amorphous InGaO_x (In/Ga = 1/2), O atom (neighbours Ga at 2.02 Å (which has 4 O), In at 2.10 Å (5 O), Ga at 2.20 Å (5 O), In at 2.23 Å (5 O); 2.4 Å from the defect) at an O vacancy (charge 0; the missing O was bonded to 3 In and 1 Ga; nearest metals Ga at 1.8 Å, In at 2.0 Å, In at 2.0 Å, In at 2.8 Å and In at 3.6 Å) by r2SCAN ΔSCF (remark: not checked against measurements; a learned potential made the glass) => core-level O 1s binding-energy shift (relative to its element's mean in the defect-free film) 0.22 eV